Calculations on the reactant complex of the gas-phase oxidative addition Ir(EtCp) + NH3 → IrH(EtCp)(NH2) (triplet) with ωB97X-D3(BJ) yield an entropy at 298 K and 1 bar relative to the separated reactants of -144.4 J/(mol K), a total Hirshfeld charge on the first reactant's atoms of -0.27 e and a net spin population on the first reactant's atoms of 1.92.
With DLPNO-CCSD(T)/CBS//B3LYP-D4 plus ωB97M-V/SMD solvation, we obtain for the aqueous cleavage of the Si-O bond of SiF3-OSiH3 (a cluster model of SiO2) by F⁻ (3 further explicit waters, etchant at 1 mol/L, associative path) (remark: this method missed its lab check) a Gibbs energy of the fourth transition state relative to the separated reactants (Si-O breaks, 25 °C) of 4.6 kJ/mol and a Gibbs energy of the product complex relative to the separated reactants (25 °C) of -18.7 kJ/mol.